Calculated properties

Formula & System & Functional & Remark & Result \\
\hline
InGaZnO4 (amorphous, quench rate = 270 K/ps) & In atom (neighbours O at 2.08, 2.11, 2.14, 2.15 and 2.17 Å; nearest metal Zn at 2.84 Å; 5.93 Å from the defect) at an O vacancy holding one H (charge 0; as H on metal; the missing O was bonded to 2 In and 1 Ga; nearest metals Ga at 1.7 Å, In at 2.3 Å, In at 3.3 Å, Ga at 3.5 Å and Zn at 3.7 Å) & HSE06 on r²SCAN geometries & not checked against measurements; a learned potential made the glass; this method's Ga and In couplings were 30 to 70% too small in two measured radicals; the isotropic part lacks core polarization; this form is never the stable one in HSE06 & isotropic ¹¹⁵In HFCC 45.9 MHz; smallest-magnitude principal value of the ¹¹⁵In hyperfine tensor 45.4 MHz; second-strongest principal hyperfine coupling to the indium-115 nucleus 45.7 MHz; ¹¹⁵In hyperfine interaction along the principal axis of strongest coupling 46.7 MHz \\
amorphous SiO2 of low density & one Cl2 molecule & transition-state theory on PBE0-D3(BJ) on r²SCAN+rVV10 geometries & not checked against measurements; the glass is a bond-switching model; may hold only below about 10^3 Pa; uncertain by an order of magnitude or more; a real film may be far more permeable & log10 P (P in mol m⁻¹ s⁻¹ Pa⁻¹, dilute gas, 25 °C, median of 5 cells) -14.4 \\